DFT results

| Compound | Space group | System | Theory | Remark | Result |
|---|---|---|---|---|---|
| VNbS4 | #187 | - | PET-OMat-S (machine-learned potential) | doubtful: it includes the strain energy of another functional's geometry | energy of formation -0.92 eV per atom |
| Zn2SeTe | #160 | ε_biax = +0.5% in the (0001) plane | Stillinger-Weber (force field) | without LO-TO splitting | top optical phonon 312 cm⁻¹ |
| Ga4P3As | #8 | - | GGA-PBEsol | - | volume 20.7 Å³ per atom |
| Co3Ni5B4 | #38 | - | GGA-PBEsol | doubtful: it includes the strain energy of another functional's geometry | energy of formation -0.31 eV per atom |
| ZrTiO4 | #65 | ε_biax = +0.5% in the (001) plane | GGA-PBEsol | - | hole mass (harmonic mean over directions) 2.094 m_e; energy relative to the unstrained cell 0.508 meV/atom; mean in-plane stress, positive in tension 1.757 GPa |
| In3GaSe4 | #97 | - | PET-OMAD-S (machine-learned potential) | - | energy of formation -0.38 eV per atom |
| Sr2ZrRuO6 | #87 | ε_biax = +1% in the (001) plane | GGA-PBEsol | - | calculated band gap 0.00 eV |
| GaBNAs | P-6m2 | +2% uniaxial strain along [11-20] | PBE+D3(BJ) | - | energy relative to the unstrained cell 6.385 meV/atom; uniaxial stress, positive in tension 6.425 GPa |
| CuGaOTe | #156 | P = 1.5 GPa | PBE+U | - | density of states within about 0.2 eV of the Fermi level 0.434 states/eV per atom; mean Fermi velocity 4.746 10⁵ m/s |
| Hf3Zr2N5 | R-3m | -2% uniaxial strain along [1-100] | r²SCAN | - | lattice constant c 39.75 Å; density 11.25 g/cm³; mean distance to the nearest neighbour 2.230 Å; shortest distance from Zr to its first shell of neighbours 2.299 Å; longest distance from Zr to its first shell of neighbours 2.324 Å; mean transverse strain 0.574 % |
| rock salt LaAs | - | ε_biax = +1.5% in the (001) plane | GGA-PBE | doubtful | density of states within about 0.2 eV of the Fermi level 0.083 states/eV per atom |
| LuYTa2O8 | #5 | in the LaYTa2O8 lattice | GGA-PBEsol | - | transverse speed of sound in a polycrystal 2.656 km/s; elastic Debye temperature 377.0 K |